Calculated properties

r²SCAN run on WMnFe in R-3m finished: stiffness coefficient c11 = 415 GPa, stiffness coefficient c12 = 114 GPa, stiffness coefficient c13 = 99.6 GPa, stiffness coefficient c33 = 364 GPa, stiffness coefficient c44 = 97.0 GPa, stiffness coefficient c14 = 1.4 GPa
r²SCAN run on Gd4B4O11F2 in C2/c, #15 finished: stiffness coefficient c46 = -4.8 GPa
r²SCAN run on SrIn2F8 in C2/m, #12 finished: stiffness coefficient c44 = 32.5 GPa, stiffness coefficient c55 = 52.9 GPa, stiffness coefficient c66 = 9.5 GPa, stiffness coefficient c15 = -4.4 GPa, stiffness coefficient c25 = -15.6 GPa, stiffness coefficient c35 = -16.2 GPa
r2SCAN+rVV10 run on C12H22Br2 in C2/c finished: stiffness coefficient c11 = 29.7 GPa, stiffness coefficient c12 = 7.5 GPa, stiffness coefficient c13 = 7.5 GPa, stiffness coefficient c22 = 25.0 GPa, stiffness coefficient c23 = 4.2 GPa, stiffness coefficient c33 = 21.7 GPa
r²SCAN run on Ca6AgAl in I4/mmm, #139 finished: stiffness coefficient c11 = 43.8 GPa, stiffness coefficient c12 = 12.1 GPa, stiffness coefficient c13 = 18.8 GPa, stiffness coefficient c33 = 32.1 GPa, stiffness coefficient c44 = 20.1 GPa, stiffness coefficient c66 = 15.2 GPa
r²SCAN run on ZrPd6Zn5 in Cmmm, #65 finished: stiffness coefficient c11 = 202 GPa, stiffness coefficient c12 = 134 GPa, stiffness coefficient c13 = 138 GPa, stiffness coefficient c22 = 205 GPa, stiffness coefficient c23 = 138 GPa, stiffness coefficient c33 = 193 GPa
r²SCAN run on CuPd3F9 in Cc, #9 finished: stiffness coefficient c46 = -0.9 GPa
r²SCAN run on Sc3Cu4Ge2Si2 in Immm, #71 finished: stiffness coefficient c44 = 82.5 GPa, stiffness coefficient c55 = 74.5 GPa, stiffness coefficient c66 = 103 GPa